## K2NaNpSe4 [P2/m]
r2SCAN+rVV10 results
hole mass (along b): 1.9 m_e
hole mass (at 6° from [101]): 26 m_e

## Rb2MgNp2S6 [C2/m]
r2SCAN+rVV10 results
hole mass (along b): 12 m_e
hole mass (at 7° from a): 29 m_e

## Y4RuCl4 [C2/c]
r2SCAN+rVV10 results
hole mass (along c): 0.71 m_e
hole mass (along b): 7.2 m_e
hole mass (along a): 7.3 m_e

## NH4H2PO4 [P212121]
r2SCAN+rVV10 results
hole mass (along b): 6.4 m_e
hole mass (along a): 7.8 m_e

## yttrium(III) selenide [P21/m]
r2SCAN+rVV10 results
hole mass (at 11° from [10−1]): 0.50 m_e
hole mass (at 9° from [101]): 2.7 m_e
hole mass (along b): 2.9 m_e

## SnSbAsSe [R3m]
r2SCAN+rVV10 results
hole mass (in the ab plane): 3.5 m_e
hole mass (along c): 0.23 m_e

## KTl2Br4 [P2/m]
r2SCAN+rVV10 results
hole mass (along b): 1.6 m_e
hole mass (along [101]): 23 m_e

## Rb2NpTa3O12 [R-3m]
DFT (r2SCAN) results
hole mass (in the ab plane): 2.5 m_e
hole mass (along c): 4.0 m_e

## Rb2LiLaBr6 [P21/c]
r2SCAN+rVV10 results
hole mass (normal to the ab plane): 3.4 m_e
hole mass (along b): 5.7 m_e
hole mass (along a): 5.7 m_e

## C19H13ClO2 [P21]
r2SCAN+rVV10 results
hole mass (along b): 3.2 m_e
hole mass (at 2° from a): 5.3 m_e

## TlCdSeCl [P3m1]
r2SCAN+rVV10 results
hole mass (in the ab plane): 1.5 m_e
hole mass (along c): 0.49 m_e

## Sr2Ca2Sb2O [I4/mmm]
r2SCAN+rVV10 results
hole mass (in the ab plane): 0.27 m_e
hole mass (along c): 3.0 m_e

## ordered W0.25Mo0.75Se2 [P-6m2]
r2SCAN+rVV10 results
hole mass (in the ab plane): 0.83 m_e
hole mass (along c): 5.5 m_e

## Rb2Eu(CO3)2 [R-3m]
DFT (r2SCAN) results
hole mass (in the ab plane): 44 m_e

## TlVF4 [P21/m]
r2SCAN+U results
hole mass (along c): 17 m_e
hole mass (along b): 38 m_e

## ZrSnSe3 [Pnma]
r2SCAN+rVV10 results
hole mass (along a): 0.43 m_e
hole mass (along b): 0.65 m_e
hole mass (along c): 2.0 m_e

## alpha-Zn3(PO4)2 [C2/c]
DFT (r2SCAN) results
hole mass (along b): 2.7 m_e
hole mass (at 3° from the normal to the ab plane): 3.6 m_e
hole mass (at 3° from a): 15 m_e

## Na3CoPd3O8 [C2/m]
r2SCAN+U results
hole mass (at 4° from [10−1]): 2.5 m_e
hole mass (at 24° from the normal to the ab plane): 8.7 m_e
hole mass (along b): 9.2 m_e

## C2H5Cu2N5O5S [P21/c]
r2SCAN+rVV10 results
hole mass (at 10° from a): 8.3 m_e
hole mass (along b): 16 m_e

## AgCr2PaO8 [I-4m2]
DFT (r2SCAN) results
hole mass (in the ab plane): 3.0 m_e
hole mass (along c): 2.3 m_e

## Ra2HoCu2CoO7 [Pmmm]
r2SCAN+U results
hole mass (along b): 0.38 m_e
hole mass (along a): 0.39 m_e

## Li2CaCeS4 [P2/m]
DFT (r2SCAN) results
hole mass (at 14° from [101]): 0.88 m_e
hole mass (along b): 2.9 m_e
hole mass (at 11° from [10−1]): 3.8 m_e

## TiHTeI [R3m]
r2SCAN+rVV10 results
hole mass (in the ab plane): 0.79 m_e
hole mass (along c): 1.1 m_e

## Cs5ScO4 [Pmmn]
r2SCAN+rVV10 results
hole mass (along a): 1.9 m_e
hole mass (along c): 3.9 m_e
hole mass (along b): 9.3 m_e